{"formula": "CuPdRu₂Sc₄", "sg": "R-3m", "xc": "r2SCAN", "400–700 nm absorption cross section per volume of a sphere in water in the small-particle limit [μm²/μm³]": 20, "700–1350 nm absorption cross section per volume of a sphere in water in the small-particle limit [μm²/μm³]": 4.8}
{"formula": "C₂₄H₁₄F₁₂N₄O₈Rh₂", "sg": "P-1", "xc": "HSE06", "calculated smallest direct gap [eV]": 1.46, "calculated band gap including spin-orbit coupling [eV]": 1.37}
{"formula": "Eu2YbSbO6", "sg": "P21/c", "xc": "r2SCAN", "net spin moment [μ_B/atom]": 1.30}
{"formula": "TiTa2Ge2", "sg": "P4/mbm", "xc": "r2SCAN", "DOS at E_F with SOC [per eV per atom]": 0.25}
{"formula": "InTl₂Fr", "sg": "P2₁/m", "xc": "r2SCAN", "400–700 nm absorption cross section per volume of a sphere in water in the small-particle limit [μm²/μm³]": 19, "700–1350 nm absorption cross section per volume of a sphere in water in the small-particle limit [μm²/μm³]": 4.1}
{"formula": "NbTi₃O₈", "sg": "C2/m", "xc": "r2SCAN+U", "CBM effective mass [m_0]": 1.20}
{"formula": "Mg2TiO4", "sg": "Pbam", "xc": "r2SCAN", "mean Bader charge on magnesium atoms [e]": 1.75, "mean Bader charge on titanium atoms [e]": 2.36, "mean Bader charge on oxygen atoms [e]": -1.47}
{"formula": "SrCrNiP2", "sg": "I-4m2", "xc": "r2SCAN", "C11 [GPa]": 174, "C12 [GPa]": 43.8, "C13 [GPa]": 48.0, "C33 [GPa]": 104, "C44 [GPa]": 35.2, "C66 [GPa]": 70.3}
{"formula": "MnCsSe₂", "sg": "C2/c", "xc": "r2SCAN+rVV10", "m_e* along c [m_0]": 0.78, "effective electron mass in the b direction [m_0]": 20, "effective electron mass along a* [m_0]": 24}
{"formula": "Mg₁₇LaBa", "sg": "R3m", "xc": "r2SCAN", "Mg–Mg nearest-neighbor distance [Å]": 3.00, "closest La–Mg contact distance [Å]": 3.58, "closest Ba–Mg contact distance [Å]": 3.72}
{"formula": "PaY₃Rb₄Se₈", "sg": "R-3m", "xc": "r2SCAN+rVV10", "EFG V_zz (Y) [×10²¹ V/m²]": 1.26, "quadrupole asymmetry parameter for yttrium": 0.50}
{"formula": "Au₄Ca₂Ba₃", "sg": "C2/m", "xc": "r2SCAN", "atomic volume [Å³ per atom]": 32.9}
{"formula": "In₃AuNi₂Y₃", "sg": "P-62m", "xc": "r2SCAN", "EFG V_zz (Y) [×10²¹ V/m²]": 2.38, "quadrupole asymmetry parameter for yttrium": 0.64, "EFG V_zz (Ni) [×10²¹ V/m²]": 7.43, "quadrupole asymmetry parameter for nickel": 0.00, "abs(C_Q) for Ni [MHz]": 29.1, "position of the highest-frequency peak in the nickel NQR spectrum [MHz]": 14.6}
{"formula": "DyErY2N4", "sg": "P2/m", "xc": "r2SCAN", "effective electron mass in the b direction [m_0]": 0.20, "[10−1]-direction electron mass [m_0]": 0.21, "[101]-direction electron mass [m_0]": 0.22}
{"formula": "TiZrGe₂Sb₂", "sg": "P4mm", "xc": "r2SCAN", "mean interband ε″ (800–2500 nm)": 16}
{"formula": "WPb₂O₅", "sg": "C2/m", "xc": "r2SCAN", "electron effective mass for density of states calculations [m_0]": 1.2, "conduction-band effective DOS at room temperature [per cm³]": 3.2e+19, "spacing of the two lowest CBs [eV]": 0.55, "hole effective mass [m_0]": 2.2, "density-of-states mass m_d* for holes [m_0]": 4.3, "effective density of states in the valence band at room temperature [per cm³]": 2.3e+20}
{"formula": "Er2O2(CN2)", "sg": "P-3m1", "xc": "r2SCAN shifted to the HSE06 gap", "refractive index at 589 nm (E ⊥ c)": 1.85, "n_c(589 nm)": 2.22}
{"formula": "AlGa₄Cu₃Ca₂", "sg": "P-4m2", "xc": "r2SCAN", "average Bader volume of Ca [Å^3]": 13.9, "average Bader volume of Cu [Å^3]": 18.1, "average Bader volume of Ga [Å^3]": 21.2, "average Bader volume of Al [Å^3]": 11.7}
{"formula": "IrCo₂Ta₂", "sg": "P4/mbm", "xc": "r2SCAN", "Co–Co nearest-neighbor distance [Å]": 2.27, "closest Ta–Co contact distance [Å]": 2.45, "closest Co–Ir contact distance [Å]": 2.70}
{"formula": "ZnGeF₄", "sg": "P-1", "xc": "r2SCAN+rVV10", "C24 [GPa]": 5.9, "C25 [GPa]": 3.8, "C26 [GPa]": -9.3, "C34 [GPa]": -3.1, "C35 [GPa]": -5.7, "C36 [GPa]": -4.9}
{"formula": "WEuBa₂O₆", "sg": "R-3", "xc": "r2SCAN", "closest W–O contact distance [Å]": 1.94, "closest Eu–O contact distance [Å]": 2.37, "closest Ba–O contact distance [Å]": 2.75}
{"formula": "RuLaAsO", "sg": "P4/nmm", "xc": "r2SCAN", "number of 4s electrons per arsenic atom in filled states": 1.6, "centre of gravity of the occupied As 4s states with respect to the Fermi energy [eV]": -11.57, "number of 4p electrons per arsenic atom in filled states": 3.4, "centre of gravity of the occupied As 4p states with respect to the Fermi energy [eV]": -3.83, "number of 2p electrons per oxygen atom in filled states": 4.7, "centre of gravity of the occupied O 2p states with respect to the Fermi energy [eV]": -3.97}
{"formula": "Zr₃Mn₂Se₈", "sg": "C2/m", "xc": "r2SCAN+rVV10", "electron effective mass for density of states calculations [m_0]": 0.64, "conduction-band effective DOS at room temperature [per cm³]": 1.3e+19, "energy of the next same-spin conduction band above the lowest conduction band [eV]": 0.06, "hole effective mass [m_0]": 0.75, "density-of-states mass m_d* for holes [m_0]": 0.80, "effective density of states in the valence band at room temperature [per cm³]": 1.8e+19}
{"formula": "CaAg6Ge2", "sg": "P4/mmm", "xc": "r2SCAN", "intraband plasma frequency [eV]": 5.45, "v_F,rms [×10⁵ m/s]": 8.48, "electrical resistivity times electron MFP [×10⁻¹⁶ Ω m²]": 15.0, "ħω_p,min [eV]": 5.32, "maximum plasma frequency [eV]": 5.70, "resistivity × MFP along the best axis [×10⁻¹⁶ Ω m²]": 14.0}
{"formula": "Zn₂Sb", "sg": "C2/m", "xc": "r2SCAN", "real relative permittivity (n² − k²) at 633 nm": -8.7, "ε_2 at 633 nm": 31}
{"formula": "XeF₂", "sg": "I4/mmm", "xc": "r2SCAN", "r2SCAN E_g w/o SOC [eV]": 3.09}
{"formula": "C4H8N4", "sg": "P21/c", "xc": "r2SCAN+rVV10", "number of 2p electrons per carbon atom in filled states": 2.7, "C 2p-band center vs. VBM (occupied states) [eV]": -4.68, "number of 1s electrons per hydrogen atom in filled states": 0.6, "H 1s-band center vs. VBM (occupied states) [eV]": -4.94, "number of 2p electrons per nitrogen atom in filled states": 3.5, "N 2p-band center vs. VBM (occupied states) [eV]": -3.97}
{"formula": "Cu₂Na₂TeO₆", "sg": "C2/m", "xc": "r2SCAN", "CBM effective mass [m_0]": 23.00}
{"formula": "AlMn₃Ta₂", "sg": "P6₃/mmc", "xc": "r2SCAN", "magnitude of the spin contribution to the tantalum magnetic moment in the presence of SOC [Bohr magnetons]": 0.16, "magnitude of the spin contribution to the manganese magnetic moment in the presence of SOC [Bohr magnetons]": 2.53}
{"formula": "Pd₁₄MgAs", "sg": "Amm2", "xc": "r2SCAN", "formation enthalpy [eV per atom]": -0.17}
{"formula": "AuPt₄Ca₂Si₃", "sg": "P-4m2", "xc": "r2SCAN", "real relative permittivity (n² − k²) at 633 nm": -8.4, "ε_2 at 633 nm": 15}
{"formula": "CuPd₅Mg₂", "sg": "Pbam", "xc": "r2SCAN", "EFG V_zz (Mg) [×10²¹ V/m²]": -0.22, "quadrupole asymmetry parameter for magnesium": 0.85, "abs(C_Q) for Mg [MHz]": 1.07, "position of the highest-frequency peak in the magnesium NQR spectrum [MHz]": 0.290, "EFG V_zz (Cu) [×10²¹ V/m²]": 0.49, "quadrupole asymmetry parameter for copper": 0.97}